Computed values

Calculations on the (110) surface of Heusler Au2ZrIn (space group Fm-3m) with DFT-r2SCAN yield a work function of 4.57 eV.
With DFT-PBE, we obtain for the (110) surface of Cs7Li2Si2O8 (space group P-1) a work function of 1.35 eV.
Calculations on LaRhSi (001) (space group P4/nmm) with r2SCAN+rVV10 yield a work function of 2.57 eV.
With DFT-r2SCAN, we obtain for La2Co (001) (space group I4/mcm) a work function of 2.87 eV.
Calculations on the (111) surface of ZrVSb (space group P4/nmm) with r2SCAN+rVV10 yield a work function of 4.25 eV.
Calculations on the (021) surface of CaAuPb (space group Pmmn) (another cut) with DFT-r2SCAN yield a work function of 4.00 eV.
With DFT-PBE, we obtain for the (211) surface of LaIr (space group Pm-3m) a work function of 2.80 eV.
With r2SCAN+rVV10, we obtain for hcp Cd (10-13) a work function of 4.10 eV. Experiment gives Cd (P63/mmc) a work function of 4.1 eV (average value).
Calculations on LaSb2 (110) (space group I4/mmm) with r2SCAN+rVV10 yield a work function of 3.88 eV.
Calculations on KW2As2 (001) (space group I4/mmm) with DFT-r2SCAN yield a work function of 1.70 eV.
Calculations on Ac2RuTl (102) (space group P4/mmm) with r2SCAN+rVV10 yield a work function of 2.85 eV.
With DFT-PBE, we obtain for ThNi (001) (space group I4_1/amd) (no spin) a work function of 2.84 eV.